4H-silicon carbide, Zr at the C position, 4H crystal with 1E20 cm-3 defects of charge +2, Zr sitting off the k-type C lattice site, carrier-phonon scattering omitted / PBEsol (partly with r2SCAN force constants) + T-matrix and Boltzmann transport (remark: the same calculation in r2SCAN missed its lab check on dopants that give free carriers; the defect's scattering is probably a little low; from a small supercell, whose images affect the defect strongly) / defect contribution to the mean phonon scattering rate at 2 THz 2.7 ns⁻¹ / defect contribution to the mean phonon scattering rate at 3 THz 250 ns⁻¹ / defect contribution to the mean phonon scattering rate at 4 THz 130 ns⁻¹ / defect contribution to the mean phonon scattering rate at 6 THz 190 ns⁻¹ / defect contribution to the mean phonon scattering rate at 8 THz 220 ns⁻¹ / defect contribution to the mean phonon scattering rate at 12 THz 240 ns⁻¹